First-principles data

## Ti6Co7Al16 (space group Fm-3m), neutral Co vacancy (site 1 of 2), 29-atom cell, from the pure elements
DFT (PBEsol) results
formation enthalpy: 1.34 eV

## ScHf$_{2}$NbO$_{8}$ (space group C2), F incorporated on the O sublattice (F$_{O}$) (4-fold site), 1/16 substitution
r²SCAN+rVV10 results
remark: doubtful: the result may have an error that comes from the set-up or the analysis
maximum site-projected spin moment: 0.528 Bohr magnetons

## In$_{7}$AsSb$_{6}$ (space group I-4m2), Sn incorporated on the In sublattice (Sn$_{In}$) (site 2 of 4), 1/14 substitution
DFT (LDA) results
remark: doubtful: it includes the strain energy of another functional's geometry
ΔE$_{sub}$: 0.79 eV

## Ti$_{3}$RhIr$_{8}$ (space group P2/m)
mBEEF results
electronic DOS in a window of about ±0.4 eV centered on the Fermi energy: 0.729 states/eV per atom

## Ti$_{4}$WCo$_{3}$ (space group P4/mmm), (110) face, 10.7 Å thin film
DFT (r2SCAN) results
average nearest-neighbour interatomic distance: 2.501 angstrom
film thickness (nucleus to nucleus): 8.769 angstrom
minimum nearest-neighbour distance: 2.346 angstrom

## Sc$_{3}$PtNi$_{2}$ (space group P4/mmm), (110) face, 9.0 Å thin film
HISS results
calculated band gap E$_{g}$: 0.00 eV

## MnFe2Ni (space group P3m1)
DFT (PBEsol) results
remark: without LO-TO splitting
highest Γ-point phonon frequency: 328 cm⁻¹

## δ-TaNO, (110) face, 9.7 Å thin film
HSEsol+SOC results
CBM depth below vacuum: 3.95 eV

## K$_{2}$NaTlI$_{4}$ (space group P2/m)
DD-RSH-CAM results
calculated largest spacing between adjacent energy levels near the Fermi level: 5.207 eV
calculated E$_{LUMO}$ − E$_{HOMO}$: 5.207 eV

## PtTe (space group R-3m)
vdW-DF2 results
electronic DOS in a window of about ±0.4 eV centered on the Fermi energy: 0.465 states/eV per atom

## Ca3PdGa3Ge2 (space group P-62m)
DFT (PBEsol) results
bulk modulus K: 67 GPa

## CaZn (space group Pm-3m), (110) face, 10.2 Å thin film
hybrid DFT (HSE06) results
E$_{vac}$ − E$_{F}$: 3.10 eV

## MgSn$_{3}$O$_{4}$ (space group I4mm)
rev-vdW-DF2 results
a-axis lattice constant: 3.860 angstrom
lattice parameter c: 18.94 angstrom
crystallographic density D$_{x}$: 5.231 g/cm3
average nearest-neighbour interatomic distance: 2.144 angstrom
average interlayer spacing: 9.471 angstrom

## Fe$_{2}$Pt$_{2}$Pd$_{5}$ (space group C2/m), (001) face, 7.8 Å thin film
DFT (PBEsol) results
magnetic moment: 0.99 Bohr magnetons per atom

## Sn$_{3}$Ge$_{2}$Si$_{7}$ (space group Cm)
DFT (r2SCAN) results
a-axis lattice constant: 13.42 angstrom
unit-cell edge length b: 4.051 angstrom
lattice parameter c: 11.56 angstrom
β (conventional cell): 115.0 degrees

## ZrTe3 (space group P21/m), P substituting for Te (site 3 of 3), 1 in 24
rMS-RPBEl results
remark: doubtful: it includes the strain energy of another functional's geometry
ΔE$_{sub}$: 1.50 eV

## Ba$_{2}$ZnBi$_{2}$ (space group Ibam)
BLYP results
calculated E$_{g}$^dir: 0.487 eV

## Co$_{2}$PdNi (space group P-6m2), (11-20) face, 3.8 Å thin film
DFT (PBEsol) results
magnetic moment: 1.24 Bohr magnetons per atom

## Ca$_{2}$Al$_{3}$Se$_{6}$ (space group C2/m)
SG4 results
electronic DOS in a window of about ±0.4 eV centered on the Fermi energy: 0.345 states/eV per atom

## Y$_{3}$IrAu$_{2}$In$_{3}$ (space group P-62m), (10-10) face, 19.8 Å thin film
vdW-DF-C09 results
E$_{vac}$ − E$_{F}$: 3.09 eV

## LaSeO$_{3}$F (space group P-1), (010) face, 13.4 Å thin film
hybrid DFT (HSE06) results
CBM depth below vacuum: 0.91 eV

## RuNbO$_{4}$ (space group P-42$_{1}$m), (001) face, 11.5 Å thin film
hybrid DFT (HSE06) results
remark: doubtful: it includes the strain energy of another functional's geometry
surface energy γ: 1.76 J/m^2

## MgPt6Al (space group P4/mmm)
rev-vdW-DF2 results
electronic DOS in a window of about ±0.4 eV centered on the Fermi energy: 0.671 states/eV per atom

## CuInCl$_{4}$ (space group I-4), neutral Cu vacancy (V$_{Cu}$), 30-atom supercell, referenced to the pure elements
AM05 results
remark: doubtful: it includes the strain energy of another functional's geometry
formation enthalpy: 0.45 eV